First-principles data

Zr3GeO8 (I-42m) by r2SCAN meta-GGA -> K0 218 GPa